Computed values

Formula & Space group & Theory & Shear modulus G [GPa] & Young's modulus (Y) [GPa] \\
\hline
Mg$_2$P$_2$Se$_6$ & R-3 & r2SCAN+rVV10 & 18 & 45 \\
GdYPt & Pnma & r2SCAN+rVV10 & 25 & 67 \\
Sc$_{12}$Ni$_5$Al & Immm & r2SCAN & 32 & 84 \\
ScGeTe$_3$ & R-3 & r2SCAN+rVV10 & 17 & 43 \\
Ag$_2$HgGeTeSe$_3$ & P1 & r2SCAN+rVV10 & 13 & 35 \\
HoZrPt$_6$ & P4/mmm & r2SCAN & 93 & 243 \\
Ag$_2$InTe$_3$ & Cc & r2SCAN & 9 & 25 \\
LiCuAl$_2$Te$_4$ & I-4 & r2SCAN & 20 & 53 \\
La$_3$Mg$_7$In$_4$ & Immm & r2SCAN+rVV10 & 26 & 67 \\
Cu8Ag & I4/mmm & r2SCAN & 53 & 142 \\
WBe16Sn7Ge8As32 & P-4 & r2SCAN & 50 & 123 \\
FeCo$_4$Ni$_8$ & C2/m & r2SCAN & 91 & 240 \\
Ti$_3$Pt$_4$Sb$_4$ & I-42m & r2SCAN & 50 & 134 \\
Fe$_5$Zn$_3$ & Cmmm & r2SCAN & 51 & 136 \\
SrInBi & P4/nmm & r2SCAN+rVV10 & 12 & 31 \\
Th2SnN2 & I4/mmm & r2SCAN & 35 & 88 \\